{"compound": "diamond cubic Si", "space_group": "Fd-3m", "system": "Au on Si's site next to Se on Si's site, charge +2, spin 1/2, about Cs symmetry, nucleus: Se with 3 Si at 2.43 Å and 1 Au at 2.71 Å, part of the defect, 4.18 Å from the atom with the most spin", "method": "HSE06 hybrid DFT", "remark": "the isotropic part lacks core polarization; in a test radical the isotropic part was over 25% off the all-electron value", "principal ⁷⁷Se hyperfine value (smallest in size) [MHz]": -10.3, "principal ⁷⁷Se hyperfine value (middle in size) [MHz]": -17.8, "principal ⁷⁷Se hyperfine value (largest in size) [MHz]": -21.9}